Calculated properties

* FeHfPt2 in P4/mmm: r2SCAN meta-GGA absolute value of the spin moment μS at the Hf site (SOC included) 0.28 Bohr magnetons, absolute value of the spin moment μS at the Fe site (SOC included) 2.67 Bohr magnetons, total spin magnetization with SOC 2.13 μB per formula unit
* F8Li4U in Pnma: r²SCAN+U absolute value of the spin moment μS at the U site (SOC included) 1.57 Bohr magnetons, total spin magnetization with SOC 1.90 μB per formula unit
* Al2Au4Gd3 in C2/m: r2SCAN meta-GGA absolute value of the spin moment μS at the Gd site (SOC included) 7.08 Bohr magnetons
* K2PuTe4U in P2/m: r²SCAN+rVV10 absolute value of the spin moment μS at the U site (SOC included) 2.57 Bohr magnetons, absolute value of the spin moment μS at the Pu site (SOC included) 4.90 Bohr magnetons, total spin magnetization with SOC 7.76 μB per formula unit
* Fe4MgTa in F-43m: r2SCAN meta-GGA absolute value of the spin moment μS at the Ta site (SOC included) 0.90 Bohr magnetons, absolute value of the spin moment μS at the Fe site (SOC included) 2.28 Bohr magnetons, total spin magnetization with SOC 7.17 μB per formula unit
* K4La3PaS8 in R-3m: r²SCAN+rVV10 absolute value of the spin moment μS at the Pa site (SOC included) 1.06 Bohr magnetons
* LiNiPt2 in Cmmm: r2SCAN meta-GGA absolute value of the spin moment μS at the Ni site (SOC included) 0.75 Bohr magnetons
* CeCoSb3 in Pbcm: r2SCAN meta-GGA absolute value of the spin moment μS at the Ce site (SOC included) 0.89 Bohr magnetons, absolute value of the spin moment μS at the Co site (SOC included) 0.80 Bohr magnetons
* BiCr2O8Pt in Cmmm: r²SCAN+U absolute value of the spin moment μS at the Cr site (SOC included) 2.29 Bohr magnetons, total spin magnetization with SOC 5.02 μB per formula unit
* Bi3Mn2NiO9 in C2/c: r²SCAN+U absolute value of the spin moment μS at the Ni site (SOC included) 1.63 Bohr magnetons, absolute value of the spin moment μS at the Mn site (SOC included) 3.14 Bohr magnetons, total spin magnetization with SOC 8.99 μB per formula unit
* Co2Pd2Pt3 in C2/m: r2SCAN meta-GGA absolute value of the spin moment μS at the Co site (SOC included) 2.26 Bohr magnetons, absolute value of the spin moment μS at the Pd site (SOC included) 0.21 Bohr magnetons, absolute value of the spin moment μS at the Pt site (SOC included) 0.33 Bohr magnetons, total spin magnetization with SOC 5.65 μB per formula unit
* CaMnSb2 in P4/nmm: r²SCAN+rVV10 absolute value of the spin moment μS at the Mn site (SOC included) 4.08 Bohr magnetons
* TiVRuSn in F-43m: r2SCAN meta-GGA absolute value of the spin moment μS at the V site (SOC included) 2.37 Bohr magnetons, total spin magnetization with SOC 2.99 μB per formula unit
* CaLi2NpTe4 in P2/m: r²SCAN+rVV10 absolute value of the spin moment μS at the Np site (SOC included) 3.14 Bohr magnetons
* Heusler Co2HfSn in Fm-3m: r2SCAN meta-GGA absolute value of the spin moment μS at the Co site (SOC included) 1.23 Bohr magnetons, total spin magnetization with SOC 2.00 μB per formula unit
* FeNbPtRh in Pmmm: r2SCAN meta-GGA absolute value of the spin moment μS at the Nb site (SOC included) 0.59 Bohr magnetons, absolute value of the spin moment μS at the Fe site (SOC included) 2.73 Bohr magnetons, total spin magnetization with SOC 1.90 μB per formula unit